DFT results

crystal; symmetry; functional; V/N [Å³/atom]
LaNi2B2C; I4/mmm; SevenNet-0 (machine-learned potential); 11.8